According to PBEsol, GeTa2C2Sn [I-4m2] has an E_form of 0.71 eV/atom.

At the PBEsol level, AgRhS₂ [P3̄m1] shows an E_form of -0.32 eV/atom.

According to r²SCAN+SOC, WRu2Cu [Fm-3m] has an E_form of 0.07 eV/atom.

At the LDA level, Ta₃NbAsN₃ [Cm] (remark: doubtful: it includes the strain energy of another functional's geometry) shows an E_form of -1.02 eV/atom.

At the HSE06 level, wurtzite AlAs [P63mc] (remark: doubtful: it includes the strain energy of another functional's geometry) shows an E_form of -0.64 eV/atom. When AlAs (F-43m) is measured, the formation enthalpy is -0.6027 eV/atom (298.15 K).

According to LDA, BaPdCuGa [R3m] (remark: doubtful: it includes the strain energy of another functional's geometry) has an E_form of -0.43 eV/atom.

At the HSE06 level, Ba₄N₂FBr [R3̄m] shows an E_form of -1.54 eV/atom.

At the r²SCAN level, CdHfN₂ [P3m1] shows an E_form of -0.97 eV/atom.

According to r²SCAN, BaCaLi2P2 [P-3m1] has an E_form of -1.15 eV/atom.

At the r²SCAN level, ordered Mg₂In₀.₅Ga₀.₅SbN₄ [Pm] (remark: doubtful: two programs disagree under PBEsol) shows an E_form of -0.49 eV/atom.

According to r²SCAN+SOC, TaNbTiSi6 [P2] has an E_form of -0.52 eV/atom.

According to PBEsol, CdMg4S4Se [I-4m2] has an E_form of -1.22 eV/atom.

According to optB88-vdW, BaSbAs [P3m1] has an E_form of -0.83 eV/atom.

According to r²SCAN, LiAg [R3̄m] has an E_form of -0.12 eV/atom.

According to rSCAN, AlGaTe₅ [I4̄] has an E_form of -0.35 eV/atom.

At the MACE-MPA-0 (machine-learned potential) level, LiTlS [P3m1] shows an E_form of -0.75 eV/atom.

According to PET-MAD-S 1.6 (machine-learned potential), ordered Ga₂.₅Al₀.₅N₂As [P3m1] has an E_form of -0.38 eV/atom.

At the HSE06 level, Mg₂CdO₃ [P4₂/mmc] shows an E_form of -2.07 eV/atom.

According to PBEsol, W₃Ge₄Si₂ [C222] has an E_form of -0.07 eV/atom.

At the HSE06 level, Zr₃CN₂ [Cm] (remark: doubtful: it includes the strain energy of another functional's geometry) shows an E_form of -1.05 eV/atom.

According to PET-MAD-S 1.6 (machine-learned potential), CsBaF₃ [R3c] has an E_form of -3.63 eV/atom.

At the r²SCAN level, tantalum nitride [P6₃/mmc] shows an E_form of -1.06 eV/atom. As measured, TaN (phase not stated) has a formation enthalpy of -58.2 kcal/mol, or -1.26 eV/atom (298 K).

According to WC, ordered Ba₀.₅Ca₀.₅ [Cmmm] has an E_form of 0.02 eV/atom.

At the LDA level, Ba3Ta2O8 [R-3m] shows an E_form of -3.48 eV/atom.